compound; system; method; remark; barrier height for polarization switching [meV per formula unit]
wurtzite AlN with La on 8.33% of the cation sites; (0001) film at 0% biaxial strain, one quasi-random Al44La4N48 cell, lowest unconstrained path found for polarization reversal in 48 formula units; r²SCAN; not checked against measurements; 53.1